First-principles data

Rb3SBr in R3c, No. 161 by DFT (r2SCAN) -> density 2.65 g/cm³, energy above competing phases 73 meV/atom, cohesive energy 2.76 eV/atom
Cs3LiBS4 in C2/m, No. 12 by DFT (PBE) -> density 2.84 g/cm³, energy above competing phases 39 meV/atom, cohesive energy 3.50 eV/atom
Sc2NiP2 in P63/mmc by DFT (r2SCAN) -> density 4.29 g/cm³, energy above competing phases 19 meV/atom, cohesive energy 5.32 eV/atom, states at Fermi level 0.35 per eV per atom
Ag2Ga3Cl13 in P1, No. 1 by r2SCAN+rVV10 -> density 2.99 g/cm³, energy above competing phases 42 meV/atom, cohesive energy 2.88 eV/atom
MnNiAs in P-62m, No. 189 by DFT (r2SCAN) -> density 7.64 g/cm³, states at Fermi level 0.39 per eV per atom
SrPt3Ga2 in P6/mmm, No. 191 by DFT (r2SCAN) -> density 12.24 g/cm³, cohesive energy 5.03 eV/atom, states at Fermi level 0.211 per eV per atom
PtI3Cl in Cc, No. 9 by r2SCAN+rVV10 -> density 6.27 g/cm³, cohesive energy 2.64 eV/atom
Ti5Nb in P-62m by DFT (r2SCAN) -> density 5.34 g/cm³, energy above competing phases 35 meV/atom, cohesive energy 4.94 eV/atom, states at Fermi level 1.23 per eV per atom
Au4BrCl3 in Pmm2 by r2SCAN+D4 -> density 7.78 g/cm³, energy above competing phases 14 meV/atom
Na2CoH5 in P4/mmm, No. 123 by DFT (r2SCAN) -> density 2.23 g/cm³, cohesive energy 2.55 eV/atom
Gd2MgMnO6 in R-3, No. 148 by r2SCAN+U+rVV10 -> density 7.45 g/cm³, energy above competing phases 30 meV/atom
SbBO4 in I-4, No. 82 by DFT (r2SCAN) -> density 4.13 g/cm³, cohesive energy 5.08 eV/atom